First-principles data

Formula, Case, Method, Remark, Result
the reaction CH3NC(CH3)NCH* → CH3NC(CH3)NC* + H* on Ru(10-15), -, rev-vdW-DF2, this method missed its lab check, activation energy (Ea) relative to the adsorbed reactant state 0.41 eV
dissociation of adsorbed Co(CH3CH(CH3)NCHCNCH(CH3)CH3) into adsorbed Co and adsorbed CH3CH(CH3)NCHCNCH(CH3)CH3 on Co/Si-terminated CoSi(100), -, RPBE//rev-vdW-DF2, -, activation energy (Ea) relative to the adsorbed reactant state 0.92 eV
the reaction Mo(CH2CHCH2)4* → Mo(CH2CHCH2)3(CH2CHCH)* + H* on Mo(110), -, rev-vdW-DF2, "this method missed its lab check; the barrier may be too low, as DFT didn't follow the whole path", activation energy (Ea) relative to the adsorbed reactant state 0.53 eV; ETS − E(gas-phase reactant) -1.88 eV
bond scission of adsorbed BHF that gives BF* and H* on iridium (211), -, r2SCAN+rVV10//rev-vdW-DF2, the same calculation in rev-vdW-DF2 missed its lab check; the saddle is mainly another motion than the bond's breaking, activation energy (Ea) relative to the adsorbed reactant state 0.04 eV
SiH2I2(ads) → SiH2I(ads) + I(ads) on Si-terminated C54-phase TiSi2(111), -, optB88-vdW//rev-vdW-DF2, the same calculation in rev-vdW-DF2 missed its lab check; a pose with a barely broken bond is lower; it probably has a faster way to split, activation energy (Ea) relative to the adsorbed reactant state 0.41 eV
reaction Zn(C2H5)(dmap)* → Zn(C2H5)* + dmap* on Cu(111), dmap: 1-dimethylamino-2-propoxide, r2SCAN+rVV10//rev-vdW-DF2, the same calculation in rev-vdW-DF2 missed its lab check; DFT didn't follow the whole path, activation energy (Ea) relative to the adsorbed reactant state 0.19 eV; ETS − E(gas-phase reactant) -1.79 eV
SiH2I(ads) → SiH2(ads) + I(ads) on Si-terminated TaSi2(10-12), -, rev-vdW-DF2, this method missed its lab check, activation energy (Ea) relative to the adsorbed reactant state 0.20 eV
the reaction Nb(cyclo[CCHCHCHCH])(CO)4* → Nb(CO)4* + cyclo[CCHCHCHCH]* on Si-terminated NbSi2(10-12), -, rev-vdW-DF2, this method missed its lab check; the surface itself rearranges, activation energy (Ea) relative to the adsorbed reactant state 1.07 eV
the reaction CH3NCH2* → CH3NCH* + H* on Al-terminated γ-TiAl(110), -, rev-vdW-DF2, this method missed its lab check, activation energy (Ea) relative to the adsorbed reactant state 0.38 eV; ETS − E(gas-phase reactant) -1.17 eV
reaction cyclo[CH2CH2CHCHCH]* → CpH* + H* on Si-terminated TiSi(210) (axes b < c < a), -, rev-vdW-DF2, this method missed its lab check, activation energy (Ea) relative to the adsorbed reactant state 0.63 eV
CH2C(CH)NCH(ads) → CHC(CH)NCH(ads) + H(ads) on Si-terminated CoSi2(111), -, optB88-vdW//rev-vdW-DF2, the same calculation in rev-vdW-DF2 missed its lab check, activation energy (Ea) relative to the adsorbed reactant state 1.00 eV
reaction Al(N(CH3)2)(C2H5)2* → Al(N(CH3)2)(C2H5)* + C2H5* on Al-terminated Al3Ti(110), -, optB88-vdW//rev-vdW-DF2, the same calculation in rev-vdW-DF2 missed its lab check; the saddle is mainly another motion than the bond's breaking, activation energy (Ea) relative to the adsorbed reactant state 0.21 eV; ETS − E(gas-phase reactant) -1.69 eV